Computed values

Calculations on intergranular diffusion of As along the Σ5 (210)[001] symmetrical tilt boundary in fcc Cu with PBEsol (remark: the same calculation in r2SCAN missed its lab check) yield an E$_m$ of the As–vacancy complex on Cu sites, ∥ [001] of 0.53 eV, a diffusion barrier of the As interstitial or interstitialcy along [001] of 0.62 eV and a diffusion barrier of the As interstitial or interstitialcy along [1$\bar{2}$0] of 1.01 eV.